Relaxed structures from a DFT study of these cases:
- solid Hf(C5H15N2Si)3Cl (C5H15N2Si has SMILES CN(C)[N-][Si](C)(C)C); molecular crystal, hypothetical packing copied from the Zr analogue
- gaseous Hf(C5H15N2Si)3Cl (C5H15N2Si has SMILES CN(C)[N-][Si](C)(C)C); hypothetical packing copied from the Zr analogue

They can include metastable forms, forms that only their symmetry keeps from distorting, and reference structures, such as a clean host or a free molecule. Many lattices were held, and may come from another functional.

The crystal (Hf(C5H15N2Si)3Cl), relaxed in rev-vdW-DF2 with the lattice free:
{"group": "P2_1/c", "cell": {"a": 17.955, "b": 10.127, "c": 15.555, "beta": 95.6}, "sites": [["C", "4e", 0.0079, 0.7186, 0.1987], ["C", "4e", 0.0401, 0.2106, 0.9926], ["C", "4e", 0.0976, 0.0387, 0.4129], ["C", "4e", 0.141, 0.6429, 0.4066], ["C", "4e", 0.141, 0.0887, 0.7208], ["C", "4e", 0.1694, 0.5961, 0.6256], ["C", "4e", 0.1912, 0.1913, 0.2493], ["C", "4e", 0.2557, 0.7072, 0.3487], ["C", "4e", 0.2724, 0.6823, 0.079], ["C", "4e", 0.3409, 0.5546, 0.6439], ["C", "4e", 0.3582, 0.0173, 0.4094], ["C", "4e", 0.3597, 0.0929, 0.7399], ["C", "4e", 0.4204, 0.0044, 0.874], ["C", "4e", 0.4646, 0.2083, 0.5165], ["C", "4e", 0.4875, 0.1504, 0.3268], ["Cl", "4e", 0.254, 0.2497, 0.0397], ["H", "4e", 0.0037, 0.7278, 0.9823], ["H", "4e", 0.0077, 0.1674, 0.2431], ["H", "4e", 0.0174, 0.1102, 0.9818], ["H", "4e", 0.0254, 0.6801, 0.7171], ["H", "4e", 0.0502, 0.5154, 0.9364], ["H", "4e", 0.0569, 0.6668, 0.1772], ["H", "4e", 0.0865, 0.1302, 0.6945], ["H", "4e", 0.088, 0.2055, 0.0426], ["H", "4e", 0.1109, 0.6635, 0.3429], ["H", "4e", 0.1127, 0.5622, 0.4374], ["H", "4e", 0.1132, 0.513, 0.8548], ["H", "4e", 0.1238, 0.6617, 0.5992], ["H", "4e", 0.1317, 0.5069, 0.2509], ["H", "4e", 0.1368, 0.1436, 0.2296], ["H", "4e", 0.1402, 0.7337, 0.446], ["H", "4e", 0.1455, 0.0334, 0.463], ["H", "4e", 0.1518, 0.0064, 0.1112], ["H", "4e", 0.1754, 0.6085, 0.6965], ["H", "4e", 0.1764, 0.0759, 0.6673], ["H", "4e", 0.222, 0.2005, 0.1919], ["H", "4e", 0.2233, 0.13, 0.2981], ["H", "4e", 0.2273, 0.7156, 0.2828], ["H", "4e", 0.2296, 0.6301, 0.0359], ["H", "4e", 0.2532, 0.6964, 0.8816], ["H", "4e", 0.2676, 0.6451, 0.1449], ["H", "4e", 0.3121, 0.0331, 0.4501], ["H", "4e", 0.3136, 0.1552, 0.7121], ["H", "4e", 0.3144, 0.6804, 0.3453], ["H", "4e", 0.3277, 0.6529, 0.0604], ["H", "4e", 0.3331, 0.0527, 0.1501], ["H", "4e", 0.3339, 0.5074, 0.8435], ["H", "4e", 0.3484, 0.5982, 0.7092], ["H", "4e", 0.3544, 0.5061, 0.2108], ["H", "4e", 0.3913, 0.568, 0.9351], ["H", "4e", 0.3929, 0.5711, 0.6131], ["H", "4e", 0.4133, 0.137, 0.7246], ["H", "4e", 0.414, 0.5091, 0.443], ["H", "4e", 0.4218, 0.5929, 0.3425], ["H", "4e", 0.4234, 0.2424, 0.5597], ["H", "4e", 0.4609, 0.1236, 0.2622], ["H", "4e", 0.474, 0.0548, 0.8662], ["H", "4e", 0.4742, 0.5694, 0.151], ["H", "4e", 0.4779, 0.7392, 0.1798], ["H", "4e", 0.4923, 0.7144, 0.4862], ["H", "4e", 0.4924, 0.1196, 0.5455], ["Hf", "4e", 0.2523, 0.1143, 0.9071], ["N", "4e", 0.1452, 0.1826, 0.8667], ["N", "4e", 0.1793, 0.1772, 0.786], ["N", "4e", 0.2186, 0.6038, 0.3956], ["N", "4e", 0.2615, 0.563, 0.4751], ["N", "4e", 0.3484, 0.2082, 0.8754], ["N", "4e", 0.3569, 0.0825, 0.834], ["Si", "4e", 0.0713, 0.2171, 0.3907], ["Si", "4e", 0.2596, 0.6329, 0.5773], ["Si", "4e", 0.4153, 0.1723, 0.4062]]}

A free molecule (15 C, 1 Cl, 45 H, 1 Hf, 6 N and 3 Si atoms), relaxed in rev-vdW-DF2:
71
pbc="F F F"
H 1.226 3.643 1.528
H -0.371 2.943 1.071
H 0.625 3.788 -0.152
H 3.269 2.637 0.545
H 2.568 2.637 -1.108
H 3.107 1.099 -0.36
H -1.182 2.533 -3.182
H 0.412 1.737 -3.404
H 0.085 2.697 -1.926
H -2.402 0.379 -3.346
H -1.79 -1.02 -2.388
H -0.818 -0.359 -3.737
H 2.422 -2.006 -2.837
H 2.849 -0.284 -2.564
H 1.173 -0.734 -3.013
H 3.124 -2.655 -0.547
H 2.559 -1.644 0.834
H 3.7 -0.969 -0.368
H 0.077 2.989 3.762
H 0.388 1.921 5.149
H -0.755 1.417 3.877
H 2.665 -1.169 3.353
H 0.892 -1.271 3.545
H 1.904 -0.664 4.882
H 3.12 3.087 3.061
H 4.04 1.57 2.888
H 3.427 2.071 4.481
H -3.097 1.436 1.823
H -4.539 2.357 1.32
H -2.927 3.108 1.218
H -4.114 -0.805 -0.174
H -4.401 -0.405 -1.888
H -5.467 0.264 -0.632
H -3.17 3.714 -1.813
H -4.842 3.111 -1.729
H -3.73 2.457 -2.946
H -2.148 -3.218 -0.084
H -1.989 -3.518 -1.838
H -1.905 -4.878 -0.691
H 2.198 -4.43 -2.042
H 0.785 -4.123 -3.084
H 0.849 -5.58 -2.064
H 1.903 -4.282 1.064
H 0.512 -5.389 1.026
H 0.351 -3.782 1.783
Cl -1.439 -1.01 1.747
N 1.238 0.861 1.432
N -1.597 1.082 -0.776
N 0.465 -1.869 -0.783
C 0.655 3.131 0.731
C 2.64 2.07 -0.166
C -0.354 2.017 -2.663
C -1.503 -0.101 -2.915
C 2.057 -1.04 -2.444
C 2.835 -1.636 -0.228
C 0.199 1.936 4.062
C 1.783 -0.671 3.787
C 3.189 2.042 3.404
C -3.479 2.163 1.09
C -4.421 -0.002 -0.863
C -3.795 2.811 -1.904
C -1.626 -3.823 -0.843
C 1.1 -4.506 -2.101
C 0.809 -4.33 0.944
N 1.29 1.85 0.376
N -0.829 0.808 -1.971
N 1.695 -1.146 -1.021
Si 1.59 1.075 3.127
Si -3.289 1.49 -0.651
Si 0.23 -3.596 -0.692
Hf -0.023 -0.016 0.028
